Computed values

Within optB88-vdW, Cu₂HfP₂ (P3̄m1) is found to have a density of states within about 0.2 eV of the Fermi level of 0.124 states/eV per atom.

Within DFT (LDA), V2MoTe6 (C2/m) (-1.5% uniaxial strain along [010]) (remark: doubtful) is found to have a density of states within about 0.2 eV of the Fermi level of 0.480 states/eV per atom.

Ta₄Ti₃ (P6/mmm) (constrained to the Ta₄V₃ lattice) was studied in DFT (LDA), where its density of states within about 0.2 eV of the Fermi level equals 1.087 states/eV per atom.

NbPtAl₂ (P4/mmm) (+1.5% [001] uniaxial strain) was studied in hybrid DFT (HSE06), where its density of states within about 0.2 eV of the Fermi level equals 0.338 states/eV per atom and its mean Fermi velocity equals 5.457 10⁵ m/s.